Calculated properties

1. O atom in an interstitial site of the asymmetric 70° (10 6̄ 4̄ 1)/(8 6̄ 2̄ 9̄) GB in hcp Ru, MLIP stability rank 2/137 (rank 1 most stable), solute coverage 0.99 atoms/nm²: DFT (r2SCAN) (remark: not checked against measurements) segregation energy, E_seg = E(segregated) − E(most stable site in bulk Ru) -2.48 eV